{"formula": "gold (100) surface, bare before adsorption, with 5.9 × 10¹⁴ S atoms/cm² adsorbed", "case": "1.34 nm² supercell", "xc": "r2SCAN+rVV10", "remark": "a rebuilt layer, which a real surface needn't reach; from a provisional projection", "mean ICOHP per S–Au bond, added S with 3 Au neighbours [eV]": -2.76, "average covalent bond order ICOBI between S and Au for newly added S bonded to 3 Au": 0.46}